Crystal  Space group  System  Functional  Remark  Result
bare AlN (10-10) substrate  -  surface Al atom (bonded to 3 N, and to N of the adsorbate; level with the adsorbate-free surface's top heavy atom; one of 3 alike) beside the adsorbed product of the step Hf(NMe2)4 → Hf(NMe2)3* + NMe2*, adsorbate coverage of 1.08 per nm²  r2SCAN on r2SCAN+rVV10 geometries  the product may have lower forms  net Bader charge of the aluminum atom in the ground state 2.40 e; atoms-in-molecules (AIM) charge on Al with the core vacancy present and its charge counted 2.68 e; range of initial-state Al 2p3/2 core-level shifts among like atoms (max − min) 0.37 eV
MoP  No. 187  suspended (11-20)-oriented film, 0.65 nm in thickness,, 4 ML, T = 300 K, I ∥ [0001]  PBEsol + non-self-consistent spin-orbit coupling on rescaled r2SCAN geometries  not checked against measurements  ballistic conductance divided by width (G$_{b}$/W) 5.45 G₀/nm; ballistic conductance normalised to cross-sectional area 0.657 ×10¹⁵ S/m²; per-area ballistic conductance ratio (G/A)/(G/A)_bulk 0.867; conductivity ratio σ/σ$_{bulk}$ assuming equal, constant relaxation times 0.426
chlorine–vanadium neutral-atom pair in isolation  -  most stable electronic state found, E = 0 for the dissociated atoms  scalar-relativistic CCSD(T)  not checked against measurements  two-body interaction energy at 0.6 Å separation 495.3 eV; two-body interaction energy at 0.7 Å separation 304.9 eV; two-body interaction energy at 0.8 Å separation 183.3 eV; two-body interaction energy at 0.9 Å separation 111.0 eV; two-body interaction energy at 1 Å separation 69.82 eV; two-body interaction energy at 1.1 Å separation 46.22 eV
bare α-Al$_{2}$O$_{3}$ (0001) substrate  -  surface Al atom (bonded to 3 O, and to C of the adsorbate; 0.6 Å above the adsorbate-free surface's top heavy atom) beside reacted ZnMe2 (split into CH3Zn (on O) and CH3 (on Al)), adsorbate coverage of 0.73 per nm²  r2SCAN+rVV10  other products may be lower  minimum Al–O bond length 1.75 Å; length of the longest aluminum–oxygen bond 1.84 Å; bond length between surface Al and adsorbate C 1.96 Å
GaSb  -  Si incorporated on the Ga sublattice, +1 charge state, 1 × 10²⁰ defects per cm³, at 300 K within the relaxation time approximation, excluding scattering by free carriers  HSE06 (partly with r2SCAN force constants) + T-matrix and Boltzmann transport  the same calculation in r2SCAN missed its lab check on dopants that give free carriers; the defect's scattering is probably a little low  cut-off frequency below which phonon modes account for 50% of the lattice heat conduction 1.2 THz; phonon mean free path at 50% cumulative thermal conductivity 680 nm
CH$_{3}$NCH$_{2}$(ads) → CH$_{2}$NCH$_{2}$(ads) + H(ads) on TiN(100) with mixed N/Ti termination  -  -  harmonic transition-state theory on optB88-vdW//rev-vdW-DF2  the same calculation in rev-vdW-DF2 missed its lab check on barriers  base-10 logarithm of the forward reaction rate constant in s⁻¹ at 200 °C 4.0; base-10 logarithm of the forward reaction rate constant in s⁻¹ at 300 °C 5.4; base-10 logarithm of the forward reaction rate constant in s⁻¹ at 400 °C 6.3; log10 k$_{b}$ (s⁻¹ per site, unit coverages) at 300 °C 11.2; common logarithm of the reaction probability per molecule striking the surface from the gas at 300 °C -2.0
alpha-quartz SiO$_{2}$  No. 154  Mg–Sn complex ($\mathrm{Mg_{Si}}$–$\mathrm{Sn_{Si}}$), net spin moment: 2 μB for charge +2, 1 μB for charge +1, metastable defect configuration for charge +1  DD-r2SCAN  it has rearranged away from the named sites; the same atoms are lower as another defect; such values missed their lab check  vertical transition energy for radiative electron capture, initial charge state +2 6.64 eV; vertical defect-to-conduction-band transition energy, initial charge +1 10.06 eV; vertical emission energy for radiative hole capture at charge state +1 0.52 eV; vertical optical ionization energy, hole to the valence band, initial charge state +2 3.94 eV
Sr single atom on freestanding graphene with a V$_{6}$ hole (one C6 ring removed) edged by 6 substitutional O atoms  -  adsorbed state, relaxed  r2SCAN+rVV10  this method missed its lab check  atom–sheet distance, measured from the sheet's mid-plane 0.01 Å